DFT results

Q: What does r2SCAN+rVV10 give for the reaction Si-O + CH3OH → Si-OCH3 + H-O of one molecule with one Si-O bond in methylated silica glass (SiCOH) with three Si atoms for every two methyl groups (simulation cell Si₂₇C₁₈O₄₅H₅₄) (at one 1.62 Å bond picked as typical, with the attacked Si bonded to 3 O and 1 C, and the leaving O to 2 Si at an angle of 150° to the bond, at the transition state) (remark: the glass is a bond-switching model)?
A: The imaginary-mode wavenumber with the rest of the host held rigid is 201 cm⁻¹, the leaving-group distance d(Si–O_lg) at the attacked Si is 1.85 Å, the d(Si–O) between the attacked atom and the O from the molecule is 1.82 Å, the separation between the incoming molecule's O and the transferred H is 1.35 Å and the d(O_leaving–H_transferred) is 1.09 Å.